First-principles data

the reactant-side complex (gas-phase ligand exchange, ScBr3 + In(CH3)3 → Sc(CH3)Br2 + In(CH3)2Br) (S = 0) was studied in ωB97X-D3(BJ), where its Sc–Br separation for the bond that undergoes scission in the reaction equals 2.44 Å, its Mayer bond order of the Sc–Br bond broken in the reaction equals 1.06, its In–C separation for the bond that undergoes scission in the reaction equals 2.21 Å, its Mayer bond order of the In–C bond broken in the reaction equals 0.79, its Sc–C distance (bond formed in the reaction) equals 2.40 Å and its scandium-carbon bond order from Mayer analysis for the bond that the reaction forms equals 0.50.

Within ωB97X-D3(BJ), the metathesis reaction ScBr3 + SiH2I2 → ScBr2I + SiH2BrI in the gas phase is found to have a length of the reacting Sc–Br bond in the first reactant of 2.41 Å, a Mayer bond index for the Sc-Br bond that reacts in the first reactant of 1.12, a Hirshfeld charge of Sc in the first reactant of 0.59 e, a r(Si-I) for the reacting bond of reactant 2 of 2.41 Å, a MBO(Si–I) for the reacting bond in the second reactant of 1.18 and a charge on the silicon centre in the second reactant by Hirshfeld partitioning of 0.24 e.